Calculated properties

Calculations on FeK4O4 (P-1) with r2SCAN+U yield a largest magnetic moment from the spin density integrated over an atomic sphere of 3.06 μB.
With r2SCAN+U, we obtain for BCoO3 (P-1) a largest magnetic moment from the spin density integrated over an atomic sphere of 2.85 μB.
Calculations on yavapaiite (ferric potassium sulfate) with r2SCAN+U yield a largest magnetic moment from the spin density integrated over an atomic sphere of 4.04 μB.
With r²SCAN, we obtain for Ca5MnP4 (Cm) a largest magnetic moment from the spin density integrated over an atomic sphere of 4.02 μB.